Simulation summary

SrCrP2O7 (100) (P21/c), top layer Sr, then O by r2SCAN+U → γ_surf 0.6 J/m^2
monoclinic yttrium oxytungstate (001), top layer half a plane of Y, then 2 O by DFT-r2SCAN → γ_surf 1.2 J/m^2
LaCo2B2 (103) (I4/mmm), top layer Co, then LaB2 by DFT-r2SCAN → E_vac − EF 3.5 eV
AgIn2SbTe2 (001) (I-4m2), top layer half a plane of Ag, then Te, from the bulk band edges by r2SCAN+rVV10 → ionization potential (IP) 4.9 eV
dimagnesium titanate (Mg2TiO4) (P4122), magnesium-site aluminum (AlMg), Wyckoff site 4a, x = 0, y = 0.25, z = 0 by r2SCAN with HSE06 band edges (remark: further charges may be stable) → luminescence band width at 300 K for capture of a hole by the defect with charge 0 0.68 eV
ScAlCO (R-3m), (10-11) surface, ending in half a plane of Sc over O by DFT-r2SCAN → vertical relaxation of surface scandium (negative towards the centre of the slab) -0.16 angstrom
4H-carborundum, silicon–carbon complex (SiC–CSi) by DFT-HSE06 → donor level (+1/0) above Ev 0.36 eV, donor ionization energy (+1/0) 2.78 eV
Ag2ZnSnTe3S (010) (Cm), top layer half a plane of Ag, then Te and, on the other side, top layer half a plane of Ag, then ZnSnTeS by r2SCAN+rVV10 → mean specific surface energy 0.48 J/m^2, average of the principal surface stresses (mean of both faces, tension positive) 0.9 N/m
NaGaO2 (Pna21), Ga vacancy, in the growth that favours it most by r2SCAN with HSE06 band edges (remark: further charges may be stable) → formation energy ΔEf with the Fermi level at the center of the bandgap 5.02 eV
PbSb2O6-type calcium metaantimonate by DFT-r2SCAN → energy above the convex hull 0.0 meV per atom, atomization energy per atom 4.76 eV/atom, density ρ 5.23 g/cc, ΔEf with SOC -2.061 eV/atom
Cs2ThBr8 (C2/m) by r2SCAN+rVV10 → layer exfoliation energy 6.9 meV Å⁻², energy per atom required to isolate a layer from the bulk 56 meV per atom, interlayer binding energy for an energetically more favourable stacking 9.2 meV Å⁻²
Ca3Al2Si3O12 garnet, aluminum-site manganese (MnAl) by r2SCAN with HSE06 band edges → number of singly occupied orbitals in the +1 charge state 3, number of singly occupied orbitals in the 0 charge state 4, number of singly occupied orbitals in the -1 charge state 5
perovskite lanthanum indium oxide, neutral vacancy on the oxygen sublattice (VO), under oxygen-rich conditions, 8d position at fractional coordinates 0.2, 0.56, 0.7 by DFT-r2SCAN → formation energy before relaxation 5.33 eV, total magnetic moment change ΔM 0.0 μB
BaAgAuBi2 (001) (P21/m), top layer half a plane of Ag, then Ba and, on the other side, top layer half a plane of Ag, then 2 Bi by r2SCAN+rVV10 → mean specific surface energy 0.85 J/m^2, average of the principal surface stresses (mean of both faces, tension positive) 0.6 N/m
bismuthinite (bismuth sulphide), bismuth-site zirconium (ZrBi), 4c lattice site at (0.01, 0.25, 0.17) in reduced coordinates by r2SCAN+rVV10 with HSE06 band edges (remark: further charges may be stable) → double donor level (+2/+1) above Ev 0.32 eV, double donor level (+2/+1) below Ec 1.66 eV, transition level (+1/-1) above Ev 1.92 eV, transition level (+1/-1) below Ec 0.07 eV
wurtzite gallium mononitride (P63mc), lithium–iron complex (Li_i–Fe_Ga) by DFT-r2SCAN → binding energy of the complex (positive means attraction) for (Fe_Ga-Li_i)• from Fe_Ga× + Li_i• 0.06 eV, binding energy of the complex (positive means attraction) for (Fe_Ga-Li_i)× from Fe_Ga′ + Li_i• 0.82 eV